Simulation summary

formula; symmetry; system; functional; remark; result
Ta8Pd; I4/mmm; (100) surface, 19.3 Å thick film; HISS; -; computed bandgap 0.00 eV
YScCu2Ga2; P-3m1; (11-20) surface, 4.2 Å thick film; HSE12; -; computed bandgap 0.00 eV
LaRu2GeP; I4mm; neutral La interstitial, 25-atom cell; optB86b-vdW; -; density of states within about 0.4 eV of the Fermi energy 0.424 states/eV per atom
Pb4Sn4Se2TeS5; Immm; -; HSE; doubtful: the cell and its end members may not have kept one structure; mixing enthalpy with respect to Cmmm Pb2Sn2SeTe3 and Cmmm Pb2Sn2SeS3 22.11 meV/atom
fluorite-type AuIn2; -; manganese dopant on a gold site (Mn_{Au}), 1 out of 8; PET-OMat-S (machine-learned potential); -; substitution energy 1.19 eV
B2 MnPd; -; chromium dopant on a manganese site (Cr_{Mn}), 1 out of 16; HSE; -; substitution energy 0.75 eV
Zn2Ti3O8; C2/m; -; r²SCAN; -; "cell parameter a 10.19 Å; lattice constant b 6.000 Å; c lattice constant 5.073 Å"
WMo2Cr; P4mm; tantalum dopant on a tungsten site (Ta_{W}), 1 out of 8; HSE; -; substitution energy -0.54 eV
ScFe2SnO6; R3; neutral interstitial scandium (Sc_{i}), 40-atom supercell, elemental reference states; HSE; doubtful: it includes the strain energy of another functional's geometry; formation enthalpy -2.86 eV
Ir2Co3Ag; P3m1; (11-20) surface, 4.0 Å thick film; GGA-PBEsol; -; "mean nearest-neighbour distance 2.399 Å; extent of the slab's atomic coordinates along the surface normal 2.919 Å; minimum distance between any two atoms 2.174 Å"
ScAlTaNbO8; Cm; -; SevenNet-l3i5+D3(BJ) (machine-learned potential); -; "transverse wave speed c_T in a polycrystalline solid 3.308 km s⁻¹; Debye temperature from elastic constants 471.4 K"
potassium metaniobate; Amm2; cadmium dopant on a potassium site (Cd_{K}), 1 out of 6; HSE; -; substitution energy 3.52 eV
SnSi7C2Ge6; Cm; nitrogen dopant on a carbon site (N_{C}) (4-fold site), 1 out of 6; HSE; doubtful; substitution energy -0.39 eV
Nb4B2SnAs; P-6m2; (11-20) surface, 6.6 Å thick film; r²SCAN; -; density of states within about 0.2 eV of the Fermi energy 0.551 states/eV per atom
InAl2NP2; I-4m2; -; r²SCAN+SOC; -; computed minimum vertical band gap 0.653 eV
CaPtAl4; Cmcm; (110) surface, 4.0 Å thick film; vdW-DF-cx; -; work function Φ 3.84 eV
AuAg8In3; P3m1; neutral indium-on-gold antisite (In_{Au}), 48-atom supercell, elemental reference states; r²SCAN; -; formation enthalpy -0.32 eV
Ti6VMoC4; R3m; neutral missing carbon atom (Va_{C}) (next to 6 Ti), calculated in a cell of 24 atoms; GGA-PBEsol; -; density of states within about 0.4 eV of the Fermi energy 0.857 states/eV per atom
BaCaMg; I4mm; neutral missing barium atom (v_{Ba}), 27-atom supercell, elemental reference states; PET-OMat-S (machine-learned potential); -; formation enthalpy 1.11 eV
Hf3Pt2NiAl3; P-62m; -; MACE-MPA-0 (machine-learned potential); -; min. optical phonon freq. at Γ (imag. as negative) 90.63 cm^-1
CaCuF6; R-3; neutral hydrogen in an interstitial position (H_{i}), 32-atom supercell, elemental reference states; LDA; doubtful: it includes the strain energy of another functional's geometry; formation enthalpy -3.62 eV
Mg2SnZnO4; Pm; neutral zinc-on-magnesium antisite (Zn_{Mg}) (site 1 of 2), 32-atom supercell, elemental reference states; HSE; -; formation enthalpy 2.34 eV
Ta2WMn; P4/mmm; (110) surface, 8.8 Å thick film; MACE-MPA-0 (machine-learned potential); -; surface energy σ 2.71 J/m2
ferroelectric LiNbO3; R3c; Te substituting for Nb, 25% Te; GGA-PBEsol; doubtful; "net μ_spin per cell 0.150 μB; maximum spin magnetic moment on a single atom 0.021 μB"
Hf6PdSb; Pm-3; -; r²SCAN; -; formation enthalpy -0.30 eV per atom
Ba2ZnAl2; C2/m; mercury dopant on a zinc site (Hg_{Zn}), 1 out of 7; r²SCAN; -; density of states within about 0.4 eV of the Fermi energy 0.710 states/eV per atom
Cu5Zn4In; P4/mmm; -; r²SCAN; -; V/N 13.3 Å³ per atom
Zr2C; R-3m; (11-20) surface, 8.3 Å film; GGA-PBEsol; -; work function Φ 3.06 eV
InSn2Se4; I-42d; (110) surface, 7.0 Å film; r²SCAN; -; density of states within about 0.2 eV of the Fermi energy 0.259 states/eV per atom
V3Ag2SbS6; P31m; chlorine dopant on a sulfur site (Cl_{S}) (3-fold site), 1 out of 18; HSE; -; density of states within about 0.4 eV of the Fermi energy 0.424 states/eV per atom
IrGe2; Fm-3m; (110) surface, 8.4 Å thick film; GGA-PBEsol; -; density of states within about 0.2 eV of the Fermi energy 0.514 states/eV per atom
Ag3Cu; P4/mmm; -; HSE; -; "density of states within about 0.2 eV of the Fermi energy 0.229 states/eV per atom; average Fermi velocity 13.49 10⁵ m/s"